First-principles data

According to RPBE, the (V<sub>Ti</sub>–Ni<sub>Ti</sub>) defect complex in alpha-Ti (#194) (at the energy minimum of the migration path) has a local magnetic moment on the solute atom of 0.0 μ_B and a difference in total spin moment between the defective and perfect supercells, M(defect) − M(perfect) of 0.0 μ_B.